Within r²SCAN+D3(BJ), a neutral Ag antisite on the In site in Pd2AgCuIn in R3m (35-atom simulation cell, with respect to the elemental phases) (remark: doubtful: it includes the strain energy of another functional's geometry) is found to have an E_form of -0.18 eV.
Within HSE06+D3(BJ), a sheet of NbTi2Sn2S10 in C2/m (2 layers) (remark: doubtful: the cells may differ in a second way, such as a distortion that only some of them made, so their differences needn't come from the stated change) is found to have a density of states N(E) averaged over approximately EF ± 0.2 eV of 0.109 states/eV per atom.
Within GAM, HfZr3S6Se2 in P2/m (remark: doubtful) is found to have an average high-frequency dielectric constant of 9.361 and a static refractive index n(0) averaged over directions of 3.060.
IrSiTe in P21/c was studied in HSEsol, where its theoretical minimum direct band gap equals 1.847 eV.
Fe incorporated on the Al sublattice (site 3 of 8) in Ti2TaMoAl8 in Pmm2 (on 1 of 16 sublattice sites) was studied in HSE06 hybrid DFT, where its density of states N(E) averaged over approximately EF ± 0.4 eV equals 0.341 states/eV per atom, its spin polarization P close to the Fermi level equals -6.16 %, its total spin magnetic moment of the cell equals 1.591 μB and its maximum local spin moment equals 2.764 μB.
Within HSE06+D3(BJ), a nanosheet of HfZrTiTe6 in Cm (1-layer-thick film) is found to have a density of states N(E) averaged over approximately EF ± 0.2 eV of 0.153 states/eV per atom.
Fe incorporated on the Co sublattice in HfIrCoIn in F-43m (on 1 of 8 sublattice sites) was studied in PET-OMat-S (machine-learned potential), where its energy of substitution equals 0.36 eV.
Within r2SCAN meta-GGA, Ta3WIr4 in Pmmm is found to have an a-axis lattice constant of 3.879 Å, a cell length b of 3.999 Å and a length of lattice vector c of 8.046 Å.
Rh8Ni in I4/mmm was studied in r²SCAN+rVV10, where its formation energy equals 0.04 eV/atom.
Within rVV10, AuAsO3 in C2/m (remark: doubtful: it includes the strain energy of another functional's geometry) is found to have a formation energy of -0.79 eV/atom.
Within GGA-PBEsol, TaNbMoRh in F-43m is found to have a density of states N(E) averaged over approximately EF ± 0.4 eV of 0.890 states/eV per atom.
Within GGA-PBEsol, a neutral As self-interstitial in Al4PAs3 in Pm (32 atoms per supercell) is found to have a theoretical largest Eg near the Fermi energy of 0.784 eV and a theoretical HOMO-LUMO gap of 0.000 eV.